Simulation summary

Formula & Symmetry & Functional & Energy of mixing from InVO3 and TlVO3 in the R-3 structure [meV/atom] \\
\hline
TlInV$_2$O$_6$ (thallium indium vanadium oxide) & R3, no. 146 & PBEsol+U & -13.50 \\